Compound & Symmetry & System & Method & He Bader charge [e] & Bader atomic volume of helium [Å³] \\
\hline
Ti$_{2}$N & P4$_{2}$/mnm & He at an interstitial site, lowest-energy site without ZPE, He coordinated by 4 Ti and 1 N & r2SCAN & -0.17 & 4.5 \\